Computed values

| Formula | Case | Method | Remark | Forward barrier from the adsorbed state [eV] | Barrier height measured from the separated reactants [eV] | Reverse activation energy relative to the adsorbed products [eV] | Overall energy barrier including desorption (largest rise from any state to a subsequent one) [eV] |
|---|---|---|---|---|---|---|---|
| α-cristobalite SiO2(101) surface with 4.9 single silanol groups/nm² | reaction O-SiHMe2* + H → O-SiHMe(CH2)* + H2 (hydrogen abstraction by a radical; following O-H* + SiH2Me2 → O-SiHMe2* + H2; the grafted Si is bonded to one O of the surface), cell area 1.63 nm² | RPBE//r2SCAN+rVV10 | not checked against measurements | 0.24 | 0.31 | 0.42 | 0.31 |